Calculations on the 24 Zn atoms in melt-quenched amorphous InGaZnO$_{4}$ (quench rate 3 K/ps) (defect-free, quenched sample 4) with r2SCAN with semicore states (remark: such values missed their lab check; a learned potential made the glass) yield a mean absolute C_Q(⁶⁷Zn) (all sites) of 22.8 MHz and a mean absolute ⁶⁷Zn quadrupolar coupling constant C_Q over the 22 sites coordinated by 4 O atoms of 23.3 MHz. Calculations on the 18 Zn atoms in amorphous In-Ga-Zn oxide (In:Ga:Zn = 2:1:1) (defect-free, quenched sample 2) with HSE06 on r2SCAN geometries (remark: such values missed their lab check; a learned potential made the glass) yield a mean absolute C_Q(⁶⁷Zn) (all sites) of 24.8 MHz and a mean absolute ⁶⁷Zn quadrupolar coupling constant C_Q over the 13 sites coordinated by 4 O atoms of 23.6 MHz.